r2SCAN+rVV10 predicts that Mo2Ta2S3Te5 (P3m1) (remark: doubtful: a label or description may not fit the structure that was computed) has a Ta-site bond distance averaged over the first neighbor shell of 2.664 Å.